Calculated properties

BaTl$_2$S$_2$ (space group R$\bar{3}$m), Zn-for-Tl substitution, 1 in 14; BEEF-vdW; total spin magnetic moment of the cell 0.999 μB; largest atomic spin magnetic moment 0.103 μB
Nb$_2$Ni$_3$Si Laves phase(10$\bar{1}$0) surface, 8.3 Å film; PET-OMat-S (machine-learned potential); surface energy per unit area 2.3 J/m²
LuCuO$_2$ (space group R$\bar{3}$m); MACE-MPA-0 (machine-learned potential); lowest optical-branch frequency at the BZ center (negative for an imaginary mode) 105.2 cm-1
Ba$_2$YAg$_3$Bi$_4$ (space group P$\bar{4}$m2), neutral Bi-site vacancy (site 1 of 3), 30-atom cell; PBEsol; density of states within about 0.4 eV of the Fermi energy 0.459 states/eV per atom
Hf3O (space group P6322), (11-20) surface, 11.0 Å film; r2SCAN; mean nearest-neighbor separation 2.217 Å; film thickness measured between the outermost atomic centers 9.787 Å; minimum interatomic distance 2.108 Å
CoMg4 (space group Pm-3m); HSE06; E$_f$ 0.4 eV/atom
ZrTiN(010) surface (space group C2/m), 9.5 Å film; PBEsol; calculated bandgap 0.0 eV
ordered YAs$_{0.75}$Sb$_{0.25}$ (space group Cmmm), neutral Y-site vacancy (next to 4 As and 2 Sb), 32-atom cell; r²SCAN+SOC; density of states within about 0.4 eV of the Fermi energy 0.265 states/eV per atom
CaPtZnAl$_2$(100) surface (space group I4mm), 10.3 Å film; LDA; density of states within about 0.2 eV of the Fermi energy 0.572 states/eV per atom
Pt3B2 (space group R-3c), N substituting for B, 1 in 16; r2SCAN; substitutional energy 4.1 eV
LaCoSb2 (space group P4/nmm); WC; magnetic moment per atom 0.2 μ_B/atom
CaBi(10$\bar{1}$0) surface (space group P6$_3$/mmc), 8.4 Å film; HSE06 (remark: doubtful: it includes the strain energy of another functional's geometry); surface energy per unit area 0.5 J/m²